Compound & Symmetry & Case & Method & Remark & Net moment [μB/atom] \\
\hline
CoMn4Ti5(110) & P4/mmm & 4.2 Å thick film & GGA-PBEsol & - & 0.60 \\
Fe3PtNi3 & I4mm & - & r²SCAN+rVV10 & - & 1.64 \\
Ag4CoSc5(110) & P4/mmm & 9.2 Å thick film & GGA-PBEsol & - & 0.00 \\
Ni3Fe2Mn & P4/mmm & - & SCAN+rVV10 & - & 1.81 \\
Mn2Fe5 & P-1 & (100) surface, 8.7 Å film & GGA-PBEsol & - & 2.00 \\
MnSr2O3Cl(100) & P4/nmm & 5.8 Å thick film & LDA & - & 0.57 \\
AgFe2S3 & P21/c & - & HSE & - & 1.00 \\
NiCo3(11-20) & R-3m & 3.7 Å thick film & HSE03 & - & 1.75 \\
VHoO4(110) & I41/amd & 10.0 Å thick film & GGA-PBEsol & - & 0.67 \\
NiRhFeMo(100) & I-4m2 & 7.3 Å thick film & GGA-PBEsol & - & 0.51 \\
FeZn2 & I41/amd & - & WC & - & 0.74 \\
Fe & - & (0001) film, about 8 Å thick, with In for the outermost Fe & r²SCAN & - & 1.28 \\
AlPtMnTi(110) & F-43m & 8.5 Å thick film & HSE & doubtful & 0.50 \\
Mn2WTa3 & - & (101) slab, roughly 12 Å in thickness, a {310} face of the cubic parent, outermost manganese substituted with chromium & r²SCAN & - & 0.31 \\
GaTi2N & - & (11-20) slab, ~9 Å thick, indexed on the ordered crystal's axes, outermost Ti replaced by Zr & GGA-PBEsol & - & 0.02 \\
Co2RhIr & I-4m2 & - & HSE & - & 1.22 \\
MnSnAgTe3 & - & (001) slab, ~9 Å thick, indexed on the ordered crystal's axes, outermost Te replaced by S & WC & - & 0.67 \\
MoV2Ge6(001) & C222 & 19.7 Å thick film & HSE12s & - & 0.41 \\
CrCl3 & - & sheet & SOGGA & - & 0.75 \\
Ni2PdPt & - & (11-20) slab, ~8 Å thick, outermost Pd replaced by Fe & r²SCAN & - & 0.85 \\
Rh2FeGe(100) & I4/mmm & 5.9 Å thick film & HSE & - & 1.02 \\
inverse trirutile V2WO6(100) & - & 9.3 Å thick film & HSE12s & doubtful: the run may have ended in a false, metastable or unconverged electronic or spin state & 0.44 \\
ordered Ta0.25Nb0.75Co2Ga & Pm-3m & - & GGA-PBEsol & - & 0.50 \\
HgCe(110) & Pm-3m & 8.0 Å thick film & LDA & - & 0.58 \\